First-principles data

Co3Sn3Si (Cm), +1% biaxial strain in the (001) plane | LDA | volume per atom: 16 Å3/atom
ScCd4 (I4/m, No. 87) | GGA-PBEsol | electronic density of states at the Fermi level N(EF): 0.522 states/eV per atom